Computed values

Formula; Space group; Method; Result; expt.
Al1 Na1 O4 Si1; I4̄; DFT (r2SCAN); static dielectric constant 5.6; Al1 Na1 O4 Si1 (nepheline, P63): static permittivity 6.2 (at 50 Hz)
Br1 F1 Sn1; P2₁; r2SCAN+rVV10; formation energy -1.65 eV/atom; -
Li₄TcO₅ (lithium technetium oxide); I4/m; hybrid DFT (HSE06); "largest atomic moment 0.61 μB; magnetisation 0.03 T; lead of parallel spins over the best other order -20 meV per magnetic atom"; -
Ca2Rh; Fm-3m; DFT (r2SCAN); "density 3.74 g/cm³; energy above competing phases 117 meV/atom; cohesive energy 3.43 eV/atom; states at Fermi level 0.85 per eV per atom"; -
Au1 Bi1 Br2 I2; C2/m; DFT (r2SCAN); net magnetic moment 0.00 μB/atom; -
Cs2 O6 Sr1 Te2; R3̄m; r2SCAN+rVV10; "density 4.93 g/cm³; energy above competing phases 7 meV/atom; cohesive energy 4.21 eV/atom"; -
F4 La2 Se1; R3̄m; DFT (r2SCAN); electronic permittivity by r2SCAN 4.09; -
ZrTi₂H₄ (zirconium titanium hydride); Fd3̄m; DFT (r2SCAN); "highest vibration at Γ, without the longitudinal shift 1457 cm⁻¹; lowest optical vibration 159 cm⁻¹; frequency of H in step with its own copies 1241 cm⁻¹"; -
LiBaBr₃ (lithium barium bromide); Cmcm; DFT (r2SCAN); volume 29.2 Å³/atom; -
NaRaF₃ (sodium radium fluoride); R3̄c; r2SCAN+rVV10; static dielectric constant 15.9; -
O6 Te1 Y2; P321; a calculation of effective masses (r2SCAN on HSE06's structure, without spin-orbit coupling); "mean hole mass 7.44 mₑ; density-of-states mass of the electrons 0.80 mₑ; electron mass in the lightest direction 0.75 mₑ; electron mass in the heaviest direction 1.01 mₑ; electrons' distance to the next band at their edge 0.17 eV; density-of-states mass of the holes 7.77 mₑ"; -
Br3 Ge2 La3; C2/m; r2SCAN+rVV10, from the Fermi surface; mean plasma frequency 1.77 eV; -
TlCaBr₃ (thallium calcium bromide); Cmcm; DFT (r2SCAN); formation energy -1.80 eV/atom; -
rock-salt ThN; Fm-3m; DFT-PBE; "density 11.80 g/cm³; energy above competing phases -156 meV/atom; cohesive energy 7.33 eV/atom; states at Fermi level 0.54 per eV per atom"; density 11.9 g/cm³, cohesive energy 1426 kJ/mol (heats of formation)
Sr₂InN (strontium indium nitride); Cmcm; r2SCAN+rVV10; net magnetic moment 0.00 μB/atom; -
Cr1 Lu1 S1 Se1; R3m; DFT (r2SCAN); formation energy -1.27 eV/atom; -